{"compound": "CF3C(O)CC(CF)O on Al/Cu-terminated θ-CuAl2(101)", "method": "rev-vdW-DF2", "nearest surface Al distance from adsorbate O [angstrom]": 1.80, "nearest surface Al distance from adsorbate C [angstrom]": 1.95, "nearest surface Al distance from adsorbate F [angstrom]": 2.25, "nearest surface Cu distance from adsorbate C [angstrom]": 2.10, "r_max(O–C), adsorbate-internal bonds [angstrom]": 1.35, "longest intra-adsorbate C-C bond length [angstrom]": 1.54}